(111) face of silicon with one hydrogen atom chemisorbed on each outermost atom, band of the rock of CH3 bonded to Si (mixed with the antisymmetric Si-C stretch of CH3 bonded to Si; the 3rd highest in wavenumber of 3 such; 3 modes per cell) at the reacting site after the step Si-H* + SiMe3(NMe2) → Si-SiMe3* + HNMe2, cell covering 1.2 square nanometres / rev-vdW-DF2 (remark: not checked against measurements; the product may have lower forms) / infrared intensity I_⊥ (per cell, field perpendicular to the surface plane) 0.0 km/mol
amorphous SiO2 surface with 4.1 OH groups per nm², band of the antisymmetric Mo-O stretch of O bonded to Mo and Si (mixed with the Si-O stretch of OH bonded to Si; one mode per cell) at the reacting site after the step O-H* + O-MoCl4* → (O)2MoCl3* + HCl (earlier: MoCl5 binds at O-H and loses Cl as HCl), cell covering 1.5 square nanometres / r2SCAN+rVV10 (remark: not checked against measurements; one small patch, and a learned potential made the glass; the product may have lower forms) / infrared intensity I_⊥ (per cell, field perpendicular to the surface plane) 1.1 km/mol
NH2/NH-terminated β-Si3N4(0001) (6.0 NH2 nm⁻², 6.0 NH nm⁻²), band of the N-H stretch of weakly hydrogen-bonded NH bonded to two Si (one mode per cell) at the reacting site after the step N-H* + MoF6 → N-MoF5* + HF, cell covering 1.5 square nanometres / DFT (PBEsol) (remark: not checked against measurements; the product may have lower forms; rough, from few k-points) / infrared intensity per cell, sum of the two in-plane polarizations 56 km/mol
hydroxylated α-Al2O3(1-102) surface with 4.1 terminal and 4.1 bridging OH groups per nm², band of the O-H stretch of hydrogen-bonded OH bonded to three Al (5 modes per cell), cell covering 1.2 square nanometres / DFT (PBEsol) (remark: not checked against measurements) / infrared intensity I_⊥ (per cell, field perpendicular to the surface plane) 920 km/mol
hydroxylated monoclinic HfO2(-111), with 2.3 terminal OH and 2.3 bridging OH per nm², band of the symmetric Mo-O stretch of O bonded to Hf and Mo (mixed with the skeletal bend at Hf bonded to seven O; one mode per cell) at the reacting site after the step O-H* + MoO2Cl2 → O-MoO2Cl* + HCl, 1.3 nm² cell / r2SCAN+rVV10 (remark: not checked against measurements; the product may have lower forms) / infrared intensity I_⊥ (per cell, field perpendicular to the surface plane) 63 km/mol